- gas-phase dissociative ionization e⁻ + InMe(OMe)2 → In(OMe)2⁺ + CH3 + 2 e⁻: CCSD(T)//ωB97X-D3(BJ) (remark: not checked against measurements) thermodynamic energy threshold E_thr at 0 K 10.06 eV
- dissociative attachment process e + RhO2 → O + RhO⁻ in the gas phase: PBE0-D3(BJ)//ωB97X-D3(BJ) (remark: not checked against measurements) thermodynamic energy threshold E_thr at 0 K 2.61 eV